DFT results

Crystal  Space group  System  Method  Result  lab value
Cu2AlGaO4  P-6m2  2 + 2 superlattice  PET-MAD-S 1.6 (machine-learned potential)  shear modulus (VRH average) 79.90 GPa; modulus of elasticity (Hill average) 208.0 GPa; ν_H 0.302; isotropic aggregate V_P 7.003 km s⁻¹; isotropic aggregate V_S 3.732 km s⁻¹; Debye temperature Θ_D from the average sound velocity 568.5 K  -
LuScTi2O7  C2  -  PBEsol  shear modulus (VRH average) 45.30 GPa; modulus of elasticity (Hill average) 122.4 GPa; maximum phonon frequency at Γ (simulation cell) 850.6 1/cm; formation energy referenced to the C2/m phases of Lu2Ti2O7 and Sc2Ti2O7 2.200 meV atom⁻¹; ν_H 0.351; isotropic aggregate V_P 6.422 km s⁻¹  -
Mg5OTe4  No. 119  -  MACE-MPA-0 (machine-learned potential)  shear modulus (VRH average) 13.84 GPa; modulus of elasticity (Hill average) 37.18 GPa; C11 67.59 GPa; C12 28.72 GPa; C13 29.29 GPa; C33 49.21 GPa  -
Mg2Hg2S2SeTe  No. 8  -  MACE-MPA-0 (machine-learned potential)  shear modulus (VRH average) 14.49 GPa; modulus of elasticity (Hill average) 38.88 GPa; maximum phonon frequency at Γ (simulation cell) 297.1 1/cm; formation energy referenced to the Cm phases of Hg4S2SeTe and Mg4S2SeTe 8.251 meV atom⁻¹; ν_H 0.341; isotropic aggregate V_P 3.397 km s⁻¹  -
SrO3  No. 41  -  SevenNet-0+D3(BJ) (machine-learned potential)  shear modulus (VRH average) 15.93 GPa; modulus of elasticity (Hill average) 44.01 GPa; ν_H 0.382; isotropic aggregate V_P 4.621 km s⁻¹; isotropic aggregate V_S 2.022 km s⁻¹; Debye temperature Θ_D from the average sound velocity 279.1 K  -
RhPt4Al5  P4/mmm  -  PET-OMat-S (machine-learned potential)  shear modulus (VRH average) 28.02 GPa; modulus of elasticity (Hill average) 79.97 GPa; C11 184.5 GPa; C12 180.2 GPa; C13 179.5 GPa; C33 196.3 GPa  -
Pb4CdTe5  No. 166  -  GFN1-xTB (tight binding)  shear modulus (VRH average) 28.09 GPa; modulus of elasticity (Hill average) 75.20 GPa; C11 118.5 GPa; C12 47.04 GPa; C13 68.31 GPa; C33 93.40 GPa  -
V5Si  No. 65  -  PET-OMat-S (machine-learned potential)  shear modulus (VRH average) 61.13 GPa; modulus of elasticity (Hill average) 165.1 GPa; ν_H 0.350; isotropic aggregate V_P 6.685 km s⁻¹; isotropic aggregate V_S 3.209 km s⁻¹; Debye temperature Θ_D from the average sound velocity 454.7 K  -
RuGe2Al6  No. 189  -  PET-OMat-S (machine-learned potential)  shear modulus (VRH average) 21.08 GPa; modulus of elasticity (Hill average) 58.24 GPa; C11 125.3 GPa; C12 88.90 GPa; C13 52.80 GPa; C33 109.8 GPa  -
LaYPd2Ga2  P-3m1  -  MACE-MPA-0 (machine-learned potential)  shear modulus (VRH average) 23.22 GPa; modulus of elasticity (Hill average) 62.85 GPa; C11 126.5 GPa; C12 78.61 GPa; C13 49.38 GPa; C33 75.57 GPa  -
InGaNAs  No. 6  -  SevenNet-l3i5 (machine-learned potential)  shear modulus (VRH average) 21.29 GPa; modulus of elasticity (Hill average) 58.02 GPa; ν_H 0.362; estimated Vickers hardness (empirical correlation) 3.215 GPa; isotropic aggregate V_P 4.109 km s⁻¹; isotropic aggregate V_S 1.909 km s⁻¹  -
WAgGa  P4/nmm  -  PET-MAD-S 1.6 (machine-learned potential)  shear modulus (VRH average) 54.06 GPa; modulus of elasticity (Hill average) 142.8 GPa; C11 205.9 GPa; C12 122.3 GPa; C13 106.6 GPa; C33 142.1 GPa  -
In3Al2As3P2  No. 160  -  PET-OMat-S+D3(BJ) (machine-learned potential)  shear modulus (VRH average) 30.93 GPa; modulus of elasticity (Hill average) 79.98 GPa; C11 110.5 GPa; C12 42.50 GPa; C13 37.35 GPa; C33 125.1 GPa  -
A15 Ta3Pt  -  -  HISS  shear modulus (VRH average) 129.8 GPa; modulus of elasticity (Hill average) 332.5 GPa; C11 506.5 GPa; C12 126.8 GPa; C44 100.1 GPa; ν_H 0.281  -
MgIr2In  P4/mmm  -  PET-OMat-S (machine-learned potential)  shear modulus (VRH average) 82.27 GPa; modulus of elasticity (Hill average) 212.0 GPa; C11 286.8 GPa; C12 81.88 GPa; C13 129.7 GPa; C33 246.6 GPa  -
Po3TeSe8  P2/m  -  PET-MAD-S 1.6+D3(BJ) (machine-learned potential)  shear modulus (VRH average) 14.39 GPa; modulus of elasticity (Hill average) 36.83 GPa; maximum phonon frequency at Γ (simulation cell) 216.8 1/cm; formation energy referenced to the R-3m phases of TeSe2 and PoSe2 0.396 meV atom⁻¹; ν_H 0.279  -
LuSc3N4  No. 187  -  SevenNet-0 (machine-learned potential)  shear modulus (VRH average) 67.82 GPa; modulus of elasticity (Hill average) 178.1 GPa; C11 217.8 GPa; C12 151.1 GPa; C13 88.35 GPa; C33 343.3 GPa  -
TiMoSi3C5  No. 156  -  PET-OMat-S (machine-learned potential)  shear modulus (VRH average) 82.52 GPa; modulus of elasticity (Hill average) 215.7 GPa; C11 320.1 GPa; C12 99.80 GPa; C13 117.2 GPa; C33 377.5 GPa  -
Zn7Se4S2Te  No. 8  -  Stillinger-Weber (force field)  shear modulus (VRH average) 33.14 GPa; modulus of elasticity (Hill average) 87.13 GPa; maximum phonon frequency at Γ (simulation cell) 433.4 1/cm; formation energy referenced to the Imm2 phases of Zn7Se6Te and Zn7S6Te 2.966 meV atom⁻¹; ν_H 0.315; isotropic aggregate V_P 4.945 km s⁻¹  -
ordered Sn0.5Si0.5Pb  No. 160  -  PET-OMat-S (machine-learned potential)  shear modulus (VRH average) 14.88 GPa; modulus of elasticity (Hill average) 39.21 GPa; C11 57.61 GPa; C12 26.10 GPa; C13 22.63 GPa; C33 65.37 GPa  -
LaPt3P  No. 99  -  PET-MAD-S 1.6 (machine-learned potential)  shear modulus (VRH average) 45.90 GPa; modulus of elasticity (Hill average) 124.5 GPa; C11 205.6 GPa; C12 94.45 GPa; C13 120.5 GPa; C33 223.1 GPa  -
Sc2InAlN4  No. 156  -  SevenNet-l3i5 (machine-learned potential)  shear modulus (VRH average) 48.79 GPa; modulus of elasticity (Hill average) 131.1 GPa; C11 225.9 GPa; C12 116.6 GPa; C13 108.6 GPa; C33 160.2 GPa  -
rock-salt CsBr  No. 225  -  PBEsol  shear modulus (VRH average) 5.67 GPa; modulus of elasticity (Hill average) 14.79 GPa; C11 29.95 GPa; C12 3.94 GPa; C44 3.00 GPa; maximum phonon frequency at Γ (simulation cell) 75.39 1/cm  CsBr (Pm-3m): shear modulus 9 GPa (polycrystal, 260 K, Hill average computed from single-crystal elastic constants), Young's modulus 22.4 GPa (polycrystal, 293 K, Hill average computed from single-crystal elastic constants)
Ge3Se2Te  No. 15  -  PBEsol  shear modulus (VRH average) 44.52 GPa; modulus of elasticity (Hill average) 107.6 GPa; ν_H 0.208; isotropic aggregate V_P 4.457 km s⁻¹; isotropic aggregate V_S 2.706 km s⁻¹; Debye temperature Θ_D from the average sound velocity 313.4 K  -